First-principles data

crystal & space group & system & theory & remark & result \\
\hline
AlBN2 & Pmma & at 3 GPa & rev-vdW-DF2 & - & hole eff. mass (directional harmonic avg.) 1.619 m_e \\
ScYAg$_6$ & R$\bar{3}$m & - & SevenNet-l3i5 (machine-learned potential) & - & elastic modulus C$_{11}$ 111.8 GPa; elastic modulus C$_{12}$ 62.16 GPa; elastic modulus C$_{13}$ 56.29 GPa; elastic modulus C$_{33}$ 76.20 GPa; elastic modulus C$_{44}$ 7.03 GPa \\
Y$_2$ScAlO$_6$ & P$\bar{6}$m2 & - & DFT-PBE & - & cell volume per atom 12.9 Å^3/atom \\
perovskite KNiF$_3$ & Pm$\bar{3}$m & biaxially strained by +1.6% in the (001) plane, cell otherwise fixed & DFT-PBEsol & doubtful & elastic strain energy 3.119 meV/atom; half-trace of the in-plane stress tensor (compression negative) 3.196 GPa \\
WGeO$_4$ & Pnna & +1% (010) biaxial strain & DFT-PBE & - & hole eff. mass (directional harmonic avg.) 3.029 m_e; elastic strain energy 0.975 meV/atom; half-trace of the in-plane stress tensor (compression negative) 1.426 GPa \\
ZrHf$_3$S$_8$ & - & sheet & DFT-PBEsol & - & hole eff. mass (directional harmonic avg.) 0.249 m_e \\
Na2PbO2 & C2/c & - & DFT-PBE & doubtful & hole eff. mass (directional harmonic avg.) 7.274 m_e \\
alpha-CsPbI$_3$ & - & - & PBE0@PBE & doubtful: the k-mesh, or the interpolation on it, may be too coarse & calculated electronic band gap 2.47 eV \\